| Compound | Space group | Functional | Result |
|---|---|---|---|
| MnTi(PO4)2 | P21/m | r²SCAN+U | maximum sphere-projected spin moment 4.13 μ_B |
| KNa2YSi6O15 | Imma | DFT (r2SCAN) | electric field gradient V_zz at K 1.07 ×10²¹ V/m²; asymmetry parameter of the electric field gradient at K 0.88; K quadrupolar coupling magnitude 1.56 MHz; highest K NQR frequency 0.873 MHz; electric field gradient V_zz at Na 1.14 ×10²¹ V/m²; asymmetry parameter of the electric field gradient at Na 0.72 |